{"compound": "Li2RuF", "space_group": "R-3m", "method": "r2SCAN", "density [g/cm³]": 5.19, "energy above competing phases [meV/atom]": 152, "states at Fermi level [per eV per atom]": 0.30}
{"compound": "Pt2CdGa", "space_group": "P4/mmm", "method": "r2SCAN", "density [g/cm³]": 14.93, "energy above competing phases [meV/atom]": 121, "cohesive energy [eV/atom]": 4.26, "states at Fermi level [per eV per atom]": 0.25}
{"compound": "rocksalt cesium bromide", "system": "no spin", "measured": "CsBr (CsCl type, Pm-3m): density 4.44 g/cm³ (293 K); CsBr (Pm-3m): cohesive energy 591 kJ/mol (heats of formation)", "method": "r2SCAN", "density [g/cm³]": 3.61, "cohesive energy [eV/atom]": 3.03}
{"compound": "barium bromide", "space_group": "Pbcm", "measured": "BaBr2 (Pnma): density 4.78 g/cm³ (printed as specific gravity), cohesive energy 3.97 eV per atom", "method": "r2SCAN+rVV10", "density [g/cm³]": 4.53, "energy above competing phases [meV/atom]": 50, "cohesive energy [eV/atom]": 4.24}
{"compound": "aluminum niobate", "space_group": "P2/c", "method": "r2SCAN", "density [g/cm³]": 5.07, "cohesive energy [eV/atom]": 6.64}
{"compound": "BaSmNi2O6", "space_group": "P4/mmm", "method": "r2SCAN", "density [g/cm³]": 7.44, "energy above competing phases [meV/atom]": 116, "states at Fermi level [per eV per atom]": 0.17}
{"compound": "La3Sc", "space_group": "Pm-3m", "method": "r2SCAN", "density [g/cm³]": 5.67, "cohesive energy [eV/atom]": 3.91, "states at Fermi level [per eV per atom]": 1.16}
{"compound": "AlPS4", "space_group": "I222", "method": "r2SCAN+rVV10", "density [g/cm³]": 2.12, "energy above competing phases [meV/atom]": 10}
{"compound": "HfGeTe4", "space_group": "Cmc2_1", "measured": "density 7.35 g/cm³ (orthorhombic, 113 K, X-ray density)", "method": "r2SCAN+rVV10", "density [g/cm³]": 7.10, "energy above competing phases [meV/atom]": -14, "cohesive energy [eV/atom]": 3.99}
{"compound": "Li2CoN", "space_group": "P6/mmm", "method": "r2SCAN", "density [g/cm³]": 3.33, "energy above competing phases [meV/atom]": 18, "cohesive energy [eV/atom]": 3.51, "states at Fermi level [per eV per atom]": 0.09}
{"compound": "LaFeO4", "space_group": "I41/amd", "method": "r2SCAN+U", "density [g/cm³]": 4.76, "energy above competing phases [meV/atom]": 203}
{"compound": "ordered CsBr0.5Cl2.5", "space_group": "P2/m", "method": "r2SCAN+rVV10", "density [g/cm³]": 3.47, "energy above competing phases [meV/atom]": -1, "cohesive energy [eV/atom]": 2.54}